Simulation summary

formula, space group, system, functional, remark, result
polar orthorhombic (Pca21) HfO2 with Sn on 18.8% of the cation sites, -, "fully relaxed at zero stress, one Hf26Sn6O64 special quasirandom structure, uniform switching path that exchanges the polar and spacer layers", DFT (PBEsol), the same calculation in r2SCAN+rVV10 missed its lab check; real films switch at far lower fields, intrinsic coercive field from the path's steepest slope (forward) 12.3 MV/cm; intrinsic coercive field from the path's steepest slope (backward) 13.9 MV/cm
polar orthorhombic (Pca21) Hf0.5Zr0.5O2 with Sr on 3.12% of the cation sites and compensating vacancies on 1.56% of the O sites, -, "(001) film at 0% biaxial strain, one quasi-random Zr16Hf15SrO63 cell, single domain, axis 1 the long one and 3 along the polarization as counted from fluorite", r2SCAN+rVV10, -, clamped-ion piezoelectric constant e33 0.59 C/m²; internal-strain part of the piezoelectric constant e33 -2.08 C/m²; clamped-ion elastic constant C33 426 GPa
N-site vacancy defect within a 180° ferroelectric domain wall lying in the (21-30) plane of wurtzite AlN, -, "IDB*-type boundary kinked every 2½ cells, advancing by displacement of its kinks, defect in the +3 charge state, 82 Å² of wall per defect", r2SCAN+rVV10, not checked against measurements, barrier for the same area of wall without the defect 1.025 eV
amorphous indium gallium oxide with an atomic In:Ga ratio of 1:5, -, "O atom (bonded to 3 Ga; 2.23 Å from the defect) at an O vacancy holding one H (charge +1; as H on metal; the missing O was bonded to 3 Ga; nearest metals Ga at 2.0 Å, Ga at 2.2 Å, Ga at 2.7 Å, Ga at 3.0 Å and Ga at 3.3 Å)", DFT (r2SCAN), "not checked against measurements; a learned potential made the glass; includes a lasting rearrangement of the glass; without the cell's charged background, about 0.2 eV higher per unit of positive charge; with the core hole its sign may differ", initial-state O 1s binding-energy shift (relative to its element's mean in the defect-free film) 0.72 eV; initial-state O 1s binding-energy shift (relative to the same atom without the defect) 0.66 eV
amorphous InGaZnO_x (In/Ga/Zn molar ratio 10/1/1), -, "In atom (bonded to 5 O; 2.53 Å from the defect) at interstitial H (charge -1; as a hydroxyl; nearest metals In at 2.4 Å, In at 2.5 Å, In at 2.5 Å, In at 2.6 Å and In at 3.1 Å)", LAK on r2SCAN geometries, "such values missed their lab check, which had only other elements; a learned potential made the glass; it may ionize in a larger cell; metals trap two of the electrons, and in HSE06 such forms are almost never as stable as charge +1; includes a lasting rearrangement of the glass", quadrupole coupling C_Q of ¹¹⁵In 326 MHz
"Ge(001)-(2×1):H surface, apart from the reacting sites", -, "reaction PH3(g) → PH2* + H* (dissociative adsorption; PH2 goes to the Ge atom and H to the Sn atom) at the two atoms of one dimer (bare Ge and bare Sn), A = 2.56 nm² per surface cell", RPBE//r2SCAN+rVV10, not checked against measurements, adsorption energy before reaction (negative if bound) -0.42 eV; reaction energy (from the separated reactants to the product) -0.62 eV
gas-phase dissociation AlH2(NMe2) → AlH(NMe2) + H, -, -, r2SCAN-D4//ωB97X-D3(BJ), not checked against measurements, bond dissociation energy at 0 K 3.46 eV
beta-Si3N4, P63/m, "complex formed by a P atom occupying a Si lattice site and a H interstitial, charge -1, spin 1/2, about C1 symmetry, nucleus: N with 3 Si at 1.72 to 1.74 Å, 3.0 Å from the atom with the most spin", hybrid DFT (HSE06), this charge is never the stable one, principal ¹⁴N hyperfine value (smallest in size) 2.69 MHz; principal ¹⁴N hyperfine value (middle in size) 2.77 MHz; principal ¹⁴N hyperfine value (largest in size) 8.45 MHz; core-polarization part of the isotropic ¹⁴N hyperfine coupling -1.72 MHz
gaseous MoCpF⁻, -, "doublet, anion of: (cyclopentadienyl)fluoromolybdenum", ωB97X-D3(BJ), -, Hirshfeld charge on the Mo atom 0.06 e; Hirshfeld charge on the cyclopentadienyl ligand -0.67 e; Hirshfeld charge on the F atom -0.39 e; Hirshfeld spin population on the Mo atom 0.87; Hirshfeld spin population on the cyclopentadienyl ligand 0.13; Hirshfeld spin population on the F atom 0.00
"3L MoSe2/WSe2/MoSe2 (AbA BcB CaC, bottom → top)", -, "stacking notation starts at the bottom, capitals mark anions, common in-plane lattice imposed on the layers", r2SCAN+rVV10, not checked against measurements, spacing between the facing atomic planes of layers 1 and 2 (from the bottom) 3.269 Å; spacing between the facing atomic planes of layers 2 and 3 (from the bottom) 3.264 Å
excess fluorine atom in a-TiSi, -, "strongest binding site per cell, averaged across cells", DFT (r2SCAN), "a most stable site has a host atom moved to another place, and a lower one may have been missed; a learned potential made the glass", distance from F to the nearest host atom 2.03 Å; coordination number of F 4
reaction Al(N(CH3)2)2(CH3O)* → Al(N(CH3)2)2* + CH3O* on Al-terminated Al3Ta(110), -, -, RPBE//rev-vdW-DF2, -, activation barrier from the adsorbed reactant 0.62 eV; energy of the transition state relative to the gas-phase reactant -1.09 eV
amorphous InGaZnO4 of low density (5.24 g/cm³), -, "O atom (bonded to 2 In, 1 Ga and 1 Zn at 1.87 to 2.36 Å), defect-free, quenched sample 4", LAK on r2SCAN geometries, such values missed their lab check; a learned potential made the glass, quadrupole coupling C_Q of ¹⁷O 2.85 MHz
elementary step Mo(C6H6)(CO)2* + * → Mo(CO)2* + C6H6* on Mo(110), -, -, rev-vdW-DF2, this method puts whole depositions too far uphill, reaction energy (each species adsorbed separately) -0.13 eV
GaN in the NaCl (B1) structure containing 41.7% lutetium on the metal sites, -, "zero external stress, random alloy modelled by one Ga28Lu20N48 SQS", HSE06 on r2SCAN+rVV10 geometries, not checked against measurements, highest filled level relative to the wurtzite phase's (aligned at the anions) 0.75 eV; lowest empty level relative to the wurtzite phase's (aligned at the anions) 0.11 eV
O vacancy with added H near the amorphous HfO2/amorphous InGaZn4O7 interface, -, 0.2 angstroms inside the HfO2 (amorphous) from interface 1, hybrid DFT (HSE06), one site in one model, "net spin moment (charge state +1) 0.00 μB; length of the H atom's shortest bond, to Zn (charge state +1) 1.664 Å; intrinsic atomic orbital (IAO) charge of the H atom (charge state +1) -0.49 e"
"Gd/Ta co-substituted Pca2₁ Hf0.5Zr0.5O2 (Gd on 12.5% of cation sites, Ta on 12.5% of cation sites)", -, "zero external stress, random alloy modelled by one Hf12Zr12Gd4Ta4O64 SQS", DFT (PBEsol), not checked against measurements, lattice constant a 5.262 Å; lattice constant b 5.065 Å; lattice constant c 5.087 Å
"hydrogen-containing amorphous carbon (36 at.% H, cell formula C96H54)", -, one Ar atom, transition-state theory on PBE0-D3(BJ) on r2SCAN+rVV10 geometries, not checked against measurements; the glass is a bond-switching model; uncertain by an order of magnitude or more; a real film may be far more permeable, "log10 of the permeability in mol/(m s Pa) (dilute gas, 25 °C, median over 5 cells) -49.3; log10 of the permeability in mol/(m s Pa) (dilute gas, 200 °C, median over 5 cells) -36.2; log10 of the permeability in mol/(m s Pa) (dilute gas, 400 °C, median over 5 cells) -29.6"
bare NiO(100), -, "etch step CF4(g) → CF3 (on 1 Ni and 1 O) + F (on 1 Ni) (CF4 breaking its C-F bond), 1.38 nm² cell", r2SCAN+rVV10, its electronic state is in doubt; no Hubbard U, zero-point correction to the activation barrier (from the adsorbed state) -0.10 eV; zero-point correction to the transition-state energy (relative to the separated reactants) -0.09 eV
Rh3Te8, R-3, r²SCAN geometry, hybrid DFT (HSE06), "without dispersion, so weakly bound layers or chains may lie too far apart", mean Fermi velocity 4.85 ×10⁵ m/s
amorphous SiO2 with 4.1 OH groups/nm², -, "Br atom (bonded to Hf; accepting an H bond from O; one of 4 alike) of intact adsorbed HfBr4, surface coverage 0.69 nm⁻²", r2SCAN ΔSCF on r2SCAN+rVV10 geometries, "its lab check passed, but had no case like this; one small patch, and a learned potential made the glass; the surface is metastable, as it has a lower form", "core-level Br 3d5/2 binding energy (from the vacuum level of the adsorbate-free surface, calibrated to one measured line) 74.45 eV"
cyclo[C(CHCH2)CHCHCHCH]* → cyclo[C(CHCH)CHCHCHCH]* + H* on Rh(111), -, -, harmonic transition-state theory on optB88-vdW//rev-vdW-DF2, the same calculation in rev-vdW-DF2 missed its lab check on barriers, "log10 of the forward rate constant in s⁻¹ (200 °C) 7.6; log10 of the forward rate constant in s⁻¹ (300 °C) 8.5; log10 of the forward rate constant in s⁻¹ (400 °C) 9.2; log10 of the backward rate constant in s⁻¹ (300 °C, per site at unit coverages) 8.3"
N on O's site in amorphous In-Ga-Zn oxide (In:Ga:Zn = 1:2:1), -, "at an O site originally bonded to Zn at 1.93 Å, Zn at 1.94 Å, Zn at 2.01 Å, Ga at 2.02 Å", DFT (r2SCAN), "a learned potential made the glass; not checked against measurements, and a related check on crystals missed; the RPA puts such levels lower in energy; one site in one model", transition level below conduction band (+1/-1) 0.64 eV
aqueous [Cr(CH3N5)(OH)(H2O)4]²⁺ ion, -, "octahedral, quartet, ligand bound by 1 ring N, protonated at ring N; ligand, in any protonation state: 5-aminotetrazolate", B3LYP-D4/C-PCM with no outer waters, -, O-H bond length of the most positive H 0.973 Å; zero-point energy 472.6 kJ/mol; coordination number of Cr 6
polar orthorhombic (Pca21) Hf0.5Zr0.5O2 with Ge on 6.25% of the cation sites, -, "in-plane lattice fixed to the polar phase's (001) plane at -3% biaxial strain, most stable orientation of this phase, one Hf15Zr15Ge2O64 special quasirandom structure", r2SCAN+rVV10, not checked against measurements, shortest edge of the pseudocubic cell 4.867 Å; middle edge of the pseudocubic cell 5.119 Å; longest edge of the pseudocubic cell 5.324 Å
gas-phase dissociation AlMe2(NH3) → AlMe(NH3) + CH3, -, -, r2SCAN-D4//ωB97X-D3(BJ), not checked against measurements, bond dissociation energy at 0 K 2.40 eV
reaction Co(CH3CH(CH2)CH3)Cl* → CoCl* + CH3CH(CH2)CH3* on Al/Co-terminated CoAl(110), -, -, RPBE//rev-vdW-DF2, this method puts whole depositions too far uphill; the program warned about an electronic state, reaction energy (each species adsorbed separately) -0.74 eV
anatase TiO2, -, "(112) film at +3% biaxial strain, space group C2/c, the ideal anatase cell's axes a ≤ b", DFT (LDA), not checked against measurements, lattice constant a 3.755 Å; lattice constant b 3.755 Å; lattice constant c 9.636 Å; volume per formula unit 33.88 Å³; largest deviation of a cell angle from 90° 3.1 degrees
gaseous AlBr3(OMe2), -, name: tribromo(dimethyl ether)aluminium, ωB97M-V without VV10//ωB97X-D3(BJ), -, dipole moment 6.31 D
diamond cubic Si, Fd-3m, "Cr on Si's site, charge -1, spin 3/2, about C3v symmetry, nucleus: Si with 4 Si at 2.33 to 2.36 Å, 4.01 Å from the atom with the most spin, mean of 3 alike", hybrid DFT (HSE06), the isotropic part lacks core polarization, principal ²⁹Si hyperfine value (smallest in size) -11.3 MHz; principal ²⁹Si hyperfine value (middle in size) -11.3 MHz; principal ²⁹Si hyperfine value (largest in size) -14.2 MHz
monoclinic ZrO2, P21/c, "Ga atom occupying a Zr lattice site, global-minimum configuration found for each charge state", DFT (r2SCAN), not checked against measurements, "relaxation volume (charge -1, Fermi level at the valence band top) -1.1 Å³; relaxation volume (charge -1, Fermi level at the conduction band bottom) -1.2 Å³; slope of the formation energy with tensile biaxial strain in the (001) plane (charge -1, Fermi level at the valence band top) 94 meV/%; slope of the formation energy with tensile strain under uniaxial stress along [100] (charge -1, Fermi level at the valence band top) -24 meV/%"
baddeleyite-type HfO2, -, La atom occupying a Hf lattice site, DD-RSH-CAM, this method missed its lab check, highest stable charge 1 e; lowest stable charge -1 e